Calculated properties

Task: estimate the r²SCAN+U result for orthorhombic CrVO4 (Cmcm) (at 600 K).
Answer: 50% thermal conductivity accumulation frequency 101 1/cm and 90% thermal conductivity accumulation frequency 261 1/cm